- YGaAl2O6 (R32): MACE-MPA-0 (machine-learned potential) maximum phonon frequency at Γ (simulation cell) 746.4 cm⁻¹
- ilmenite-type magnesium metagermanate (R-3, no. 148): rigid-ion Morse (force field) maximum phonon frequency at Γ (simulation cell) 864.4 cm⁻¹
- BaPbV2Se6 (P-6m2): PET-OMat-S (machine-learned potential) maximum phonon frequency at Γ (simulation cell) 264.8 cm⁻¹
- strontium platinum antimonide (SrPtSb<sub>3</sub>) (Fmm2, no. 42): MACE-MPA-0 (machine-learned potential) maximum phonon frequency at Γ (simulation cell) 139.7 cm⁻¹
- Rb<sub>2</sub>SnBr<sub>5</sub>Cl (I4mm, no. 107): DFT (PBE) maximum phonon frequency at Γ (simulation cell) 261.7 cm⁻¹, energy relative to the composition-weighted average of Rb<sub>2</sub>SnCl<sub>6</sub> and Rb<sub>2</sub>SnBr<sub>6</sub> in their Fm-3m forms 1.974 meV atom⁻¹
- ordered Zn<sub>0.25</sub>Cd<sub>0.75</sub>Te (P-43m, no. 215): DFT-LDA maximum phonon frequency at Γ (simulation cell) 173.3 cm⁻¹, energy relative to the composition-weighted average of ZnTe and CdTe in their F-43m forms 6.727 meV atom⁻¹
- SnHfSiO<sub>6</sub> (P2, no. 3): MACE-MPA-0 (machine-learned potential) maximum phonon frequency at Γ (simulation cell) 957.2 cm⁻¹
- InAlPSb (Pmm2, no. 25): PET-OMat-S (machine-learned potential) maximum phonon frequency at Γ (simulation cell) 387.6 cm⁻¹
- Nowotny–Juza LiCdP: PET-OMAD-S+D3(BJ) (machine-learned potential) maximum phonon frequency at Γ (simulation cell) 345.3 cm⁻¹
- Pb<sub>4</sub>Hf<sub>2</sub>TiSnO<sub>12</sub> (I4mm, no. 107): MACE-MPA-0+D3(BJ) (machine-learned potential) maximum phonon frequency at Γ (simulation cell) 777.3 cm⁻¹, energy relative to the composition-weighted average of Pb<sub>2</sub>HfTiO<sub>6</sub> and Pb<sub>2</sub>HfSnO<sub>6</sub> in their P4mm forms 2.127 meV atom⁻¹
- ordered Mg<sub>0.25</sub>Zn<sub>0.75</sub>O (Pm-3m, no. 221): DFT (PBEsol) maximum phonon frequency at Γ (simulation cell) 471.8 cm⁻¹, energy relative to the composition-weighted average of ZnO and MgO in their Fm-3m forms -6.603 meV atom⁻¹
- ordered CuI<sub>0.75</sub>Br<sub>0.25</sub> (P-43m, no. 215): DFT (PBEsol) maximum phonon frequency at Γ (simulation cell) 161.5 cm⁻¹, energy relative to the composition-weighted average of CuI and CuBr in their F-43m forms 6.118 meV atom⁻¹